Compound & Space group & Method & ρ$_{calc}$ [g/cm³] & E$_{hull}$ (compound itself excluded from the hull) [meV atom⁻¹] & Energy of cohesion [eV atom⁻¹] & Total DOS at the Fermi energy [per eV per atom] \\
\hline
strontium palladium zinc phosphide Sr$_4$Pd$_5$ZnP$_6$ & #12 & DFT-r2SCAN & 6.11 & 44 & 4.04 & 0.28 \\